Crystal & Symmetry & Case & Theory & Ground-state q_Bader(Al) [e] & Bader charge difference Δq of Al (defective minus pristine crystal) [e] \\
\hline
wurtzite AlN & P63mc & nearest-neighbor Hf_Al–O_N pair, charge 0, atom: Al with 1 O at 1.79 Å and 3 N at 1.86 to 1.89 Å, 1.8 Å from the defect & r²SCAN & 2.40 & 0.00 \\